Simulation summary

Within HSE06 ΔSCF on r²SCAN+rVV10 geometries, a C atom (bonded to 3 H and N; one of 4 alike) of intact adsorbed Mo(NtBu)2(NMe2)2 on hydroxyl-covered monoclinic HfO2(-111) with OH densities of 2.3 nm⁻² (terminal) and 2.3 nm⁻² (bridging) (surface concentration Γ = 0.57 nm⁻²) (remark: its lab check passed, but had no case like this) is found to have an EB(C 1s) (adsorbate-free surface E_vac = 0, calibrated to one experimental line) of 289.90 eV.
An O atom (bonded to 3 Ga; 3.21 Å from the defect) at an O vacancy (charge 0; the missing O was bonded to 1 In, 2 Ga and 1 Zn; nearest metals Ga at 1.5 Å, Zn at 1.7 Å, Ga at 2.3 Å, In at 2.3 Å and Ga at 3.5 Å) in amorphous phase of In-Ga-Zn-O with 1:4:1 cation stoichiometry was studied in LAK on r²SCAN geometries (remark: such values missed their lab check; a learned potential made the glass), where its ¹⁷O C_Q equals 5.86 MHz.
Mo_i diffusion in tetragonal Ta4N3 [I4/mmm] (vacancy-ordered rock-salt structure) was studied in r²SCAN, where its molybdenum Bader net charge in the minimum-energy state equals -0.21 e, its Mo magnetic moment in the lowest-energy configuration equals 0 μ_B, its defect relaxation volume in the ground state equals 19.1 Å3, its minimum Mo-N distance in the ground state equals 2.30 Å and its minimum Mo-Ta distance in the ground state equals 2.36 Å.
Within PBEsol on rescaled r²SCAN geometries, a freestanding 1.75 nm (001) film of orthorhombic Ni2Si [Pnma] (30 atomic layers, Ni termination top and bottom, bulk-truncated d12(Ni–Si) = 0.64 Å) is found to have a N(EF) of 0.495 states/(eV atom).
P on C's site next to a vacancy of C in 4H-SiC [P63mc] (on the quasi-cubic site of C and the quasi-cubic site of C, net spin 0 μB at charge +3 and 1 μB at charge +2) was studied in DD-r²SCAN (remark: the pair isn't bound at some charges), where its trap level Et − Ev (3+/2+) equals 0.99 eV and its trap depth Ec − Et (3+/2+) equals 2.51 eV.
Within HSE, N_O near the a-SiO2/a-InGaZnO4 interface (z = 0.8 Å into a-InGaZnO4 (z = 0 at interface 1), bonding neighbors: 1 Ga, 1 In, 1 Si) (remark: one site in one model; a metastable level; the glass itself may hold the carrier; includes a wider rearrangement of the stack; this method missed its lab check; includes rebonding) is found to have a ΔQ = (Σ mi ΔR_i²)^½ between charge states +1 and 0 of 12.2 amu^½ Å.
Within r²SCAN+rVV10 on rev-vdW-DF2 geometries, an ordered monolayer of the sulfonic acid C4H10O3S (R-SO3H → RSO3* + ½ H2, R = butyl) on pristine (111) facet of Ag (coverage 3.97 molecules nm⁻², 2 per surface cell) (remark: this kind of calculation missed its lab check; such changes were mostly too negative) is found to have a coating-induced work function change of 0.06 eV.
Si-O scission by HF(aq) + H3O⁺(aq) in SiF3-OTi(OH)3 (Ti silicate cluster) (3 additional explicit water molecules, 1 M preassociated etchant, associative pathway) was studied in ωB97M-V/SMD//B3LYP-D4 (remark: this method missed its lab check; the metal has fewer neighbors than in many solids, so may react far more easily than its film; the metal may hold too few waters; forms with a further bridge, which can be much lower, were left out), where its gas-phase electronic contribution to the activation free energy at 25 °C equals 160.5 kJ/mol, its continuum solvation correction ΔΔG_solv to the free-energy barrier at 25 °C equals -121.3 kJ/mol, its ZPE contribution to ΔG‡ at 25 °C equals -6.3 kJ/mol, its thermal enthalpy part of the Gibbs energy barrier at 25 °C equals -0.3 kJ/mol and its −TΔ‡S (25 °C) equals 0.1 kJ/mol.
A Zn atom (bonded to 4 O at 1.90 to 2.12 Å; 4.0 Å from the defect's centre; 2.1 Å into the amorphous In3GaZn2O8 from the interface) at an O vacancy with added 2 H (charge +4; 0.7 Å into the amorphous HfO2 from the interface) in a stack of a-HfO2-coated a-In3GaZn2O8 was studied in r²SCAN ΔSCF on HSE06 geometries (remark: atoms' shifts narrowly missed their lab check; one small model of the interface; includes a wider rearrangement of the stack; the passivant doesn't stay bonded at the defect), where its ΔBE(Zn 2p) vs. the interior mean of defect-free amorphous In3GaZn2O8 equals 0.56 eV.
C_i defect near the interface of nitrided SiO2 on the (11-20) face of 4H-SiC (interface 2, site 0.9 Å inside 4H-SiC, bonding (1C, 2Si) at +2 and 4Si at -2) was studied in HISS (remark: one site in one model; the defect moves or rebonds away from this site; not converged with the cell's size; the same calculation in HSE06 missed its lab check), where its E(0/-2) − EV in terms of the 4H-SiC valence band edge equals 2.65 eV.
Within r²SCAN, an O atom (bonded to 1 Ga and 2 Zn; 2.42 Å from the defect) at interstitial H (charge -1; as H on metal; nearest metals Zn at 1.6 Å, Ga at 1.8 Å, Ga at 2.9 Å, Zn at 3.1 Å and Zn at 3.2 Å) in amorphous gallium zinc oxide with an atomic Ga:Zn ratio of 2:1 (remark: not checked against measurements; a learned potential made the glass; usually not the lowest form at this charge; without the cell's charged background, about 0.2 eV higher per unit of positive charge; with the core hole its sign may differ) is found to have an O 1s XPS binding energy shift (initial-state approximation) referenced to the mean of all O sites in the defect-free film of -0.82 eV and an O 1s BE shift (initial state only, same atom, defective minus pristine) of -0.38 eV.
Within rev-vdW-DF2, Ru(CH2CHCHCH2)(PhEt) adsorbed on Ru(10-15) precovered with 11.8 H per nm² (1.69 nm² cell, PhEt: ethylbenzene) (remark: an adsorbate's ring lies on the surface, and has nearly left its metal) is found to have a total net Bader charge summed over the adsorbate atoms of -0.33 e, an adsorbate-induced work function change of -1.16 eV and a largest harmonic frequency of the adsorbed species of 3075 1/cm.
Within G0W0@ωB97X-D3(BJ)//ωB97X-D3(BJ), gaseous InMe(hfac) (name: (hexafluoroacetylacetonato)(methyl)indium) (remark: not checked against measurements) is found to have an ionization energy of occupied level 7, counted from the highest, degenerate levels grouped of 14.2 eV, an ionization energy of occupied level 8, counted from the highest, degenerate levels grouped of 14.2 eV, an ionization energy of occupied level 9, counted from the highest, degenerate levels grouped of 14.2 eV, an ionization energy of occupied level 10, counted from the highest, degenerate levels grouped of 14.3 eV, an ionization energy of occupied level 11, counted from the highest, degenerate levels grouped of 15.0 eV and an ionization energy of occupied level 12, counted from the highest, degenerate levels grouped of 15.3 eV.
Within r²SCAN, an O atom (bonded to 1 In and 2 Ga; 3.72 Å from the defect) at interstitial H (charge -1; as H on metal; nearest metals Ga at 1.5 Å, Ga at 2.5 Å, Ga at 2.7 Å, In at 2.9 Å and In at 3.2 Å) in amorphous phase of In-Ga-Zn-O with 2:3:1 cation stoichiometry (remark: not checked against measurements; a learned potential made the glass; usually not the lowest form at this charge; without the cell's charged background, about 0.2 eV higher per unit of positive charge; with the core hole its sign may differ) is found to have an O 1s XPS binding energy shift (initial-state approximation) referenced to the mean of all O sites in the defect-free film of -0.08 eV and an O 1s BE shift (initial state only, same atom, defective minus pristine) of 0.02 eV.
Yttrium incorporated on the zirconium sublattice in baddeleyite (ZrO2) (spin-polarized, total moment 1 μB at charge state 0 and 0 μB at charge state -1) was studied in DD-r²SCAN (remark: the same atoms are lower as another defect), where its ΔQ in the one-dimensional configuration coordinate diagram (0/-1) equals 2.74 amu^½ Å and its largest atomic displacement between the 0 and -1 charge states equals 0.18 Å.
the gas-phase ligand exchange PtCl2(CO)2 + GeH4 → PtHCl(CO)2 + GeH3Cl was studied in transition-state theory with Eckart tunneling on PBE0-D3(BJ)//ωB97X-D3(BJ) (remark: not checked against measurements), where its decadic logarithm of the reaction rate constant in cm³ per molecule per second at 100 °C in the high-pressure limit equals -27.3, its decadic logarithm of the reaction rate constant in cm³ per molecule per second at 200 °C in the high-pressure limit equals -24.4, its decadic logarithm of the reaction rate constant in cm³ per molecule per second at 300 °C in the high-pressure limit equals -22.4 and its decadic logarithm of the reaction rate constant in cm³ per molecule per second at 400 °C in the high-pressure limit equals -21.0.
A C atom (in C2H5Zn; bonded to 3 H and C) of the adsorbed product of the step ZnEt2 → ZnEt* + Et* on bare Cu(110) (coverage 0.93 per nm²) was studied in PBEsol ΔSCF on r²SCAN+rVV10 geometries (remark: not checked against measurements; the product may have lower forms), where its C 1s core-level shift vs. C bonded to 3 H and C in gaseous DEZ (adsorbate-free surface work function added) equals -1.60 eV.
Ir(acac)(CO)2 adsorbed on Ir(111) precovered with 5.0 C2H5 per nm² (1.61 nm² cell, acac: acetylacetonate) was studied in rev-vdW-DF2, where its total net Bader charge summed over the adsorbate atoms equals -0.35 e, its adsorbate-induced work function change equals -0.54 eV and its largest harmonic frequency of the adsorbed species equals 3113 1/cm.
Within HISS, Al on Hf's site near the interface of amorphous HfO2 on amorphous Al2O3 (1.6 Å into the amorphous HfO2 from interface 2, at a site bonded to 7 O, Fermi level at the VBM of amorphous HfO2, against fcc Al and hcp Hf) (remark: one site in one model; includes a wider rearrangement of the stack; not converged with the cell's size; a hybrid's energy for a metal is a doubtful reference; not checked against measurements) is found to have a ΔHf (q = -1) of 4.99 eV.
An O atom (bonded to 1 In and 3 Zn; 2.73 Å from the defect) at interstitial H (charge -1; as a hydroxyl; nearest metals Zn at 2.4 Å, In at 2.5 Å, Zn at 2.6 Å, In at 2.7 Å and Zn at 2.7 Å) in amorphous indium zinc oxide with an atomic In:Zn ratio of 1:2 was studied in LAK on r²SCAN geometries (remark: such values missed their lab check; a learned potential made the glass; it may ionize in a larger cell; metals trap two of the electrons, and in HSE06 such forms are almost never as stable as charge +1), where its ¹⁷O C_Q equals 0.78 MHz.
Within r²SCAN, a Zn atom (bonded to 4 O; 3.84 Å from the defect) at interstitial H (charge -1; as H on metal; nearest metals Zn at 1.7 Å, Zn at 1.7 Å, Zn at 2.6 Å, Ga at 2.7 Å and Zn at 2.7 Å) in amorphous gallium zinc oxide with an atomic Ga:Zn ratio of 1:2 (remark: not checked against measurements; a learned potential made the glass; usually not the lowest form at this charge; without the cell's charged background, about 0.2 eV higher per unit of positive charge; with the core hole its sign may differ) is found to have a Zn 1s XPS binding energy shift (initial-state approximation) referenced to the mean of all Zn sites in the defect-free film of -0.14 eV and a Zn 1s BE shift (initial state only, same atom, defective minus pristine) of -0.01 eV.
the gas-phase dissociative ionization e⁻ + SnCl3(hfac) → SnCl2(hfac)⁺ + Cl + 2 e⁻ (hfac: hexafluoroacetylacetonato) was studied in r²SCAN-D4//ωB97X-D3(BJ) (remark: not checked against measurements), where its 0 K thermochemical threshold energy equals 10.95 eV.
Random substitution of tantalum by zinc in cubic Ta [Im-3m] (defect-to-lattice-site ratio 3.0:100) was studied in GGA-PBEsol, where its typical nearest-neighbor distance d(Zn–Zn) equals 4.69 Å, its typical nearest-neighbor distance from Zn to Ta equals 2.83 Å and its typical nearest-neighbor distance d(Ta–Ta) equals 2.81 Å.
the reaction Ti(N(CH3)2)2Cl2* → Ti(N(CH3)2)2Cl* + Cl* on Al-terminated Al3Ti(110) precovered with 2.9 N(CH3)2 per nm² (periodic surface cell of 1.4 square nanometres) was studied in harmonic transition-state theory on rev-vdW-DF2 (remark: this method missed its lab check on clean surfaces' barriers; the barrier may be too high, as the path starts above the reactants' lowest state; the program warned about an electronic state; the layer rearranges into a higher form than its reference, and a lower one may exist; may be too fast, as any rise to the separated fragments isn't counted), where its log10(reaction probability per collision from the gas) at 300 °C, site blocking by the layer ignored equals -10.0.